formula, case, functional, remark, result
"dried amorphous SiO2, with strained, exposed Si and 1.4 free OH per nm²", "surface Si atom (bonded to 3 O, and to Cl of the adsorbate; 1.5 Å below the adsorbate-free surface's top heavy atom) beside reacted Si2Cl6 (split into Cl5Si2 (on O) and Cl (on Si)), coverage 0.69 per nm²", r2SCAN ΔSCF on r2SCAN+rVV10 geometries, "its lab check passed, but had no case like this; one small patch, and a learned potential made the glass; the surface is metastable, as it has a lower form; other products may be lower", BE(Si 2p3/2) relative to E_vac of the surface prior to adsorption (single-line experimental calibration) 109.07 eV; ΔE_B(Si 2p3/2) relative to the substrate line 0.26 eV; Si 2p3/2 initial-state shift vs. the substrate line 0.41 eV; relaxation contribution to the Si 2p3/2 chemical shift with respect to the substrate peak -0.15 eV
"bare CoSi2(111), ending in a Si-Co-Si trilayer", "surface Si atom (bonded to 3 Co and 2 Si, and to Cl and Ta of the adsorbate; level with the adsorbate-free surface's top heavy atom) beside reacted TaCl5 (split into Cl3Ta (on Co and Si), Cl (on Si) and Cl (on Co and Si)), coverage 0.91 per nm²", RPBE ΔSCF on r2SCAN+rVV10 geometries, "its lab check passed, but had no case like this; other products may be lower", silicon 2p3/2 electron binding energy below the Fermi level after calibration against a single experimental peak 99.71 eV; ΔE_B(Si 2p3/2) relative to the substrate line 0.21 eV
"Si(111), with one CH3 on each top Si atom", surface Si atom (bonded to 4 Si; 2.7 Å below the surface's top heavy atom; one of 9 alike), r2SCAN ΔSCF on r2SCAN+rVV10 geometries, -, "Si 2p3/2 binding energy (referenced to the vacuum level, calibrated to one measured line) 102.95 eV; ΔE_B(Si 2p3/2) relative to the substrate line -0.10 eV; Si 2p3/2 initial-state shift vs. the substrate line -0.20 eV; relaxation contribution to the Si 2p3/2 chemical shift with respect to the substrate peak 0.10 eV"
"bare (010) surface of NiSi (space group Pnma, b < a and b < c)", "Si atom (in SiH2; bonded to 2 H, and to 2 Ni of the surface; one of 2 alike) of reacted Si2H6 (split into H4Si2 (on Ni) and 2 × H (on Si)), coverage = 0.89/nm2", r2SCAN ΔSCF on r2SCAN+rVV10 geometries, "its lab check passed, but had no case like this; the thin slab distorts; the surface is metastable, as it has a lower form; other products may be lower", silicon 2p3/2 electron binding energy below the Fermi level after calibration against a single experimental peak 99.16 eV; ΔE_B(Si 2p3/2) relative to the substrate line -0.41 eV; Si 2p3/2 initial-state shift vs. the substrate line -0.66 eV; relaxation contribution to the Si 2p3/2 chemical shift with respect to the substrate peak 0.25 eV
clean C54-TiSi₂(001), "surface Si atom (bonded to 4 Ti and Si, and to Hf of the adsorbate; level with the adsorbate-free surface's top heavy atom; one of 2 alike) beside intact adsorbed Hf(NMe2)4, coverage = 0.64/nm2", r2SCAN ΔSCF on r2SCAN+rVV10 geometries, "its lab check passed, but had no case like this; the thin slab distorts; the surface is metastable, as it has a lower form", silicon 2p3/2 electron binding energy below the Fermi level after calibration against a single experimental peak 98.97 eV; ΔE_B(Si 2p3/2) relative to the substrate line -0.01 eV; Si 2p3/2 initial-state shift vs. the substrate line 0.11 eV; relaxation contribution to the Si 2p3/2 chemical shift with respect to the substrate peak -0.12 eV
β-Si₃N₄(0001) surface with 6.0 NH₂ and 6.0 NH groups per nm², "Si atom (in C4H12NSi; bonded to 2 H and N, and to N of the surface) of the adsorbed product of the step N-H* + SiH2(NEt2)2 → N-SiH2(NEt2)* + HNEt2, coverage = 0.67/nm2", r2SCAN ΔSCF on r2SCAN+rVV10 geometries, "its lab check passed, but had no case like this; the product may have lower forms", BE(Si 2p3/2) relative to E_vac of the surface prior to adsorption (single-line experimental calibration) 105.02 eV; ΔE_B(Si 2p3/2) relative to the substrate line 0.35 eV; Si 2p3/2 initial-state shift vs. the substrate line -0.08 eV; relaxation contribution to the Si 2p3/2 chemical shift with respect to the substrate peak 0.43 eV
bare (1̄11) surface of monoclinic ZrO₂, "Si atom (in C3H10NSi; bonded to N and 3 C) of reacted SiMe3(NHSiMe3) (split into C3H9Si (on O) and C3H10NSi (on Zr)), coverage = 0.75/nm2", r2SCAN ΔSCF on r2SCAN+rVV10 geometries, "its lab check passed, but had no case like this; other products may be lower", BE(Si 2p3/2) relative to E_vac of the surface prior to adsorption (single-line experimental calibration) 105.25 eV
"bare Si0.5Ge0.5(100), with buckled dimers (p(2×2))", "Si atom (in Cl2HSi; bonded to H and 2 Cl, and to Ge of the surface) of reacted SiHCl3 (split into Cl2HSi (on Ge) and Cl (on Si)), coverage 0.82 per nm²", HSE06 ΔSCF on r2SCAN+rVV10 geometries, "its lab check passed, but had no case like this; one random arrangement of the alloy; other products may be lower", BE(Si 2p3/2) relative to E_vac of the surface prior to adsorption (single-line experimental calibration) 106.74 eV; ΔE_B(Si 2p3/2) relative to the substrate line 2.51 eV
amorphous Al₂O₃ with 7.2 OH groups/nm², "Si atom (in I3Si; bonded to 3 I, and to O of the surface) of reacted SiI4 (split into I3Si (on O) and I (with no bond to the surface)), coverage = 0.90/nm2", PBEsol ΔSCF on r2SCAN+rVV10 geometries, "its lab check passed, but had no case like this; one small patch, and a learned potential made the glass; the surface is metastable, as it has a lower form; other products may be lower", BE(Si 2p3/2) relative to E_vac of the surface prior to adsorption (single-line experimental calibration) 107.65 eV
Mo(110) slab with a p(2×1) array of O adatoms in threefold-coordinated hollows (½ monolayer), "Si atom (in Cl3Si; bonded to 3 Cl, and to O of the surface) of reacted SiCl4 (split into Cl3Si (on O) and Cl (on Mo)), coverage = 0.89/nm2", RPBE ΔSCF on r2SCAN+rVV10 geometries, "its lab check passed, but had no case like this; other products may be lower", silicon 2p3/2 electron binding energy below the Fermi level after calibration against a single experimental peak 103.19 eV
O(2×2)/Ru(0001) surface with hcp-site O at 1/4 ML coverage, "Si atom (in C3H7ClSi; bonded to C and Cl, and to O and Ru of the surface) of reacted Si(nPr)Cl3 (split into C3H7ClSi (on O and Ru) and 2 × Cl (on Ru)), coverage = 0.99/nm2", PBEsol ΔSCF on r2SCAN+rVV10 geometries, "its lab check passed, but had no case like this; other products may be lower", silicon 2p3/2 electron binding energy below the Fermi level after calibration against a single experimental peak 100.29 eV
gaseous bis(diethylamino)silane (SiH2(NEt2)2), "Si atom (bonded to 2 H and 2 N), isolated molecular species", PBEsol ΔSCF on r2SCAN+rVV10 geometries, -, "Si 2p3/2 binding energy (referenced to the vacuum level, calibrated to one measured line) 106.06 eV; Si 2p3/2 BE shift from Si with 4 bonded H neighbors in SiH₄ vapor -1.04 eV"
bare W(110), "Si atom (in H7NSi3; bonded to 2 H and N, and to 2 W of the surface; Si-N 1.83 Å, Si-surface W 2.51 to 2.70 Å) of reacted trisilylamine (split into H8NSi3 (on W) and H (on W)), coverage 0.88 per nm²", r2SCAN ΔSCF on r2SCAN+rVV10 geometries, "its lab check passed, but had no case like this; other products may be lower", silicon 2p3/2 electron binding energy below the Fermi level after calibration against a single experimental peak 100.10 eV